compound & symmetry & system & method & remark & result & experiment \\
\hline
AuMoTi & #129 & at the lattice parameters of TiNbAu & r²SCAN & - & electrical resistivity at 300 K 23.6 μΩ-cm & - \\
1T-Se$_2$Sn & - & +1.5% axial strain in the [1-100] direction & DFT-LDA & - & E(ε) − E(0) 1.504 meV atom⁻¹; uniaxial stress (tension positive) 1.256 GPa & - \\
MnRuScSi$_2$ & #119 & - & DFT-LDA & - & magnetic moment 0.53 Bohr magnetons per atom & - \\
cubic Cs2KAlCl6 & Fm-3m & - & r²SCAN+D3(BJ) & - & static dielectric constant ε$_0$ 6.4 & - \\
AgAuI2 & P63/mmc & on the lattice of KAuI2 & GGA-PBEsol & without LO-TO splitting & highest phonon wavenumber at q = 0 (without LO–TO splitting) 190 cm-1 & - \\
Br$_3$I$_2$In$_3$Tl$_2$ & #12 & - & DFT-LDA & - & harmonic mean of the directional hole effective masses 0.257 mₑ; Tl$_5$Br$_3$I$_2$–In$_5$Br$_3$I$_2$ mixing energy (C2/m endmembers as reference) 1.335 meV atom⁻¹ & - \\
AgIn$_4$Ni & #123 & - & HSE & without LO-TO splitting & highest phonon wavenumber at q = 0 (without LO–TO splitting) 184 cm-1 & - \\
HfPd$_2$Ti$_3$ & #99 & - & DFT-LDA & - & density of states within about 0.2 eV of the Fermi energy 0.644 states/eV per atom & - \\
GeTe$_2$ & #186 & - & r²SCAN & doubtful & density of states within about 0.2 eV of the Fermi energy 0.586 states/eV per atom & - \\
Pt$_2$S$_4$Se$_4$TiZr & #12 & - & LDA (VWN) & doubtful: the gap is so narrow that the bands may be crossed or inverted & computed minimum direct energy gap 0.183 eV & - \\
BaHPZn & #156 & - & GGA-PBEsol & - & bulk elastic modulus 58 GPa & - \\
rock-salt SnTe & Fm-3m & +1% biaxial strain in the (111) plane & HSE & - & computed band gap 0.00 eV & unstrained SnTe (NaCl type, Fm-3m): band gap = 0.18 eV (300 K) \\
HfS$_2$Te$_2$V & #187 & at the lattice parameters of HfMoS$_2$Te$_2$ & HSE & - & computed band gap 0.00 eV & - \\
CrTa$_5$ & #123 & - & DFT-LDA & - & density of states within about 0.2 eV of the Fermi energy 1.242 states/eV per atom & - \\
Li$_3$S$_4$Sb & #215 & +1% isotropic strain within the (001) plane & r²SCAN & - & ρ$_{calc}$ 2.575 g/cm³; mean nearest-neighbour distance 2.389 Å; minimum first-shell distance around Sb 2.356 Å; largest Sb–ligand distance in the first coordination shell 2.356 Å; strain component in the direction normal to (001) -1.155 % & - \\
Cs3SO4F & P-43m & - & GGA-PBEsol & - & G$_{VRH}$ 12.02 GPa; E$_{VRH}$ 31.37 GPa; C11 42.66 GPa; C12 18.83 GPa; C44 12.09 GPa & - \\